First-principles data

a Ge dangling bond (backed by two Ge and one O) near the interface of GeO2 on Ge(001), 0.9 Å into the Ge from interface 1, total charge 0, reaction: among the atoms of Ge-H + HCl, a step that breaks Ge-H and O-H and forms Ge-Cl and H-H by r2SCAN+rVV10 (remark: one path at one site in one model; a more direct path may be much lower; not checked against measurements) => energy at the top of the reaction barrier, taking the isolated uncharged passivated site plus HCl in vacuum as zero 1.11 eV